Simulation summary

[r²SCAN+rVV10//rev-vdW-DF2] O-precovered Mo(110) (10.7 O per nm²) with adsorbed (CH₃)₃CNH₂, periodic surface cell of 1.12 square nanometres (remark: the same calculation in rev-vdW-DF2 missed its lab check on clean surfaces; the layer has a lower arrangement that the search missed): adsorption energy ΔE_ads (exothermic negative) = -1.54 eV
[optB88-vdW//rev-vdW-DF2] Ir(CH₂CHCH₂)(CO)₃ on Ir(111) with 5.6 preadsorbed CO per nm², periodic surface cell of 1.61 square nanometres (remark: the same calculation in rev-vdW-DF2 missed its lab check on clean surfaces; a bond is so stretched that an adsorbate may be little more than its pieces; a ligand is bound by another atom than usual; an adsorbed state may be short-lived): adsorption energy ΔE_ads (exothermic negative) = -3.17 eV
[r²SCAN+rVV10//rev-vdW-DF2] atomic Br adsorbed on Al-terminated D023-ZrAl3(110) (remark: the same calculation in rev-vdW-DF2 missed its lab check): adsorption energy ΔE_ads (exothermic negative) = -3.71 eV, E_f (vs. HBr(g), H₂(g)) = -2.02 eV
[RPBE//rev-vdW-DF2] AlH2(acac) adsorbed on Al-terminated NiAl(100), acac: acetylacetonate (remark: the same calculation in rev-vdW-DF2 missed its lab check; a bond is so stretched that an adsorbate may be little more than its pieces): adsorption energy ΔE_ads (exothermic negative) = -1.98 eV, formation energy (reference phases: Al(s), CH₄(g), H₂O(g), H₂(g)) = 3.20 eV
[ωB97M-V//r²SCAN+rVV10] pyrrole adsorbed on bare monoclinic HfO2(-111), adsorbed without dissociation, 0.76/nm²: adsorbate binding energy Eb (more negative = stronger binding) = -1.39 eV
[RPBE//rev-vdW-DF2] MoH2Cp2 adsorbed on Si-terminated tetragonal MoSi2(112) precovered with 4.8 I per nm², periodic surface cell of 1.65 square nanometres (remark: the same calculation in rev-vdW-DF2 missed its lab check on clean surfaces; the surface itself rearranges; the layer rearranges into a higher form than its reference, and a lower one may exist): adsorption energy ΔE_ads (exothermic negative) = 1.85 eV
[rev-vdW-DF2//r²SCAN+rVV10] Si₂Cl₆/chlorinated rutile-TiO₂(110) (Cl_t 2.6 nm⁻², Cl_br 2.6 nm⁻²), adsorbed without dissociation, 0.87/nm² (remark: not checked against measurements; depends on the slab's thickness): adsorbate binding energy Eb (more negative = stronger binding) = -0.58 eV
[r²SCAN+rVV10] ZrCl₄ on fluorinated cubic bixbyite Y₂O₃(111) at 9.3 F nm⁻², adsorbed without dissociation, 0.52/nm² (remark: not checked against measurements; one of several forms of this termination): adsorbate binding energy Eb (more negative = stronger binding) = -2.71 eV
[rev-vdW-DF2] Cu(iPr-amd) adsorbed on Al-terminated θ-CuAl2(001) precovered with 5.5 C2H5 per nm², 1.83 nm² cell, iPr-amd: N,N'-diisopropylacetamidinate (remark: this method missed its lab check on clean surfaces; the surface itself rearranges; the layer rearranges into a higher form than its reference, and a lower one may exist; an adsorbed state may be short-lived): adsorption energy ΔE_ads (exothermic negative) = -2.26 eV, ΔE_ads relative to the clean surface (positive = weaker adsorption) = 2.05 eV
[RPBE//rev-vdW-DF2] H₂O_ad on the ruthenium (0001) facet already bearing Cp ligands at a surface density of 1.9 nm⁻², periodic surface cell of 1.59 square nanometres (remark: the same calculation in rev-vdW-DF2 missed its lab check on clean surfaces): adsorption energy ΔE_ads (exothermic negative) = 0.02 eV
[r²SCAN+rVV10//rev-vdW-DF2] Co(Me-amd)2 adsorbed on Si-terminated CoSi2(111) precovered with 2.0 Me-amd per nm², 1.49 nm² cell, Me-amd: N,N'-dimethylacetamidinate (remark: the same calculation in rev-vdW-DF2 missed its lab check on clean surfaces; the layer rearranges into a higher form than its reference, and a lower one may exist; may be bound too weakly, as this method favours another spin): adsorption energy ΔE_ads (exothermic negative) = -2.14 eV, ΔE_ads relative to the clean surface (positive = weaker adsorption) = 2.07 eV
[RPBE//rev-vdW-DF2] CH₄ on Al/Ru-terminated RuAl(110) (remark: the same calculation in rev-vdW-DF2 missed its lab check): adsorption energy ΔE_ads (exothermic negative) = 0.13 eV
[ωB97M-V//r²SCAN+rVV10] OH on fluorinated hex-La₂O₃(0001), 15.0 F per nm², adsorbed without dissociation, 0.83/nm² (remark: not checked against measurements; one of several forms of this termination; the surface is metastable, as it has a lower form; a bond of the surface opens): adsorbate binding energy Eb (more negative = stronger binding) = -1.51 eV
[r²SCAN+rVV10//rev-vdW-DF2] atomic I adsorbed on Ni/Si-terminated NiSi(111) precovered with 1.9 (EtCp) per nm², periodic surface cell of 1.54 square nanometres (remark: the same calculation in rev-vdW-DF2 missed its lab check on clean surfaces): adsorption energy ΔE_ads (exothermic negative) = -3.00 eV
[optB88-vdW//rev-vdW-DF2] SiH3Cl adsorbed on Si-terminated C54-TiSi2(111) precovered with 3.7 N(CH3)2 per nm², 1.36 nm² cell (remark: the same calculation in rev-vdW-DF2 missed its lab check on clean surfaces; an adsorbed state may be short-lived; it may split as it lands): adsorption energy ΔE_ads (exothermic negative) = -0.40 eV
[optB88-vdW//rev-vdW-DF2] TiCpCl3 adsorbed on Al-terminated Al3Ti(110) precovered with 17.1 Al per nm², periodic surface cell of 1.4 square nanometres (remark: the same calculation in rev-vdW-DF2 missed its lab check on clean surfaces): adsorption energy ΔE_ads (exothermic negative) = -0.91 eV, ΔE_ads relative to the clean surface (positive = weaker adsorption) = 0.15 eV
[optB88-vdW//rev-vdW-DF2] Si₂Cl₆* on Si-terminated Mo₃Si(110) precovered by CO* at 3.0 nm⁻², periodic surface cell of 1.35 square nanometres (remark: the same calculation in rev-vdW-DF2 missed its lab check on clean surfaces): adsorption energy ΔE_ads (exothermic negative) = -0.85 eV
[r²SCAN+rVV10//rev-vdW-DF2] AlCl₃ adsorbed on the mixed aluminum/iridium-terminated (110) face of IrAl already covered with 2.9 PF₃ species per square nanometer, periodic surface cell of 1.02 square nanometres (remark: the same calculation in rev-vdW-DF2 missed its lab check on clean surfaces): adsorption energy ΔE_ads (exothermic negative) = -2.40 eV, ΔE_ads relative to the clean surface (positive = weaker adsorption) = -0.11 eV
[RPBE//rev-vdW-DF2] SiH4 adsorbed on Ru/Si-terminated CsCl-type RuSi(110) precovered with 2.1 tmm per nm², 0.97 nm² cell, tmm: trimethylenemethane (remark: the same calculation in rev-vdW-DF2 missed its lab check on clean surfaces; it may split as it lands): adsorption energy ΔE_ads (exothermic negative) = -0.91 eV
[RPBE//rev-vdW-DF2] Al(CH₃)₃/F-covered γ-TiAl(110) (Al-terminated, 17.5 F/nm²), periodic surface cell of 1.37 square nanometres (remark: the same calculation in rev-vdW-DF2 missed its lab check on clean surfaces; the surface itself rearranges; an adsorbed state may be short-lived; the layer has a lower arrangement that the search missed; the search may have missed a lower arrangement of the layer; may include a further rebuilding of the surface): adsorption energy ΔE_ads (exothermic negative) = -0.30 eV
[HSE06-D3//r²SCAN+rVV10] ZrCp(NMe2)3 adsorbed on Si(100)-(2×1), with one F on each dimer atom, adsorbed without dissociation, 0.85/nm² (remark: not checked against measurements; at best metastable, as a reacted form is lower in r2SCAN+rVV10): adsorbate binding energy Eb (more negative = stronger binding) = -1.45 eV
[ωB97M-V//r²SCAN+rVV10] atomic N adsorbed on fluorinated α-Al2O3(0001), with 5.1 terminal F and 5.1 bridging F per nm², coverage 0.73 per nm² (remark: not checked against measurements; a bond of the surface opens): adsorbate binding energy Eb (more negative = stronger binding) = -0.10 eV, E_ads (vs. ½ N₂) = 4.91 eV
[ωB97M-V//r²SCAN+rVV10] CO adsorbed on bare InAs(110), coverage 0.64 per nm², intact (remark: the same calculation in r2SCAN+rVV10 missed its lab check): adsorbate binding energy Eb (more negative = stronger binding) = -0.32 eV
[rev-vdW-DF2] atomic Cl adsorbed on Si-terminated MnP-type RhSi(011) (axes b < a < c) precovered with 8.8 Cl per nm², periodic surface cell of 1.58 square nanometres (remark: this method missed its lab check on clean surfaces): adsorption energy ΔE_ads (exothermic negative) = -2.74 eV, ΔE_ads relative to the clean surface (positive = weaker adsorption) = 0.89 eV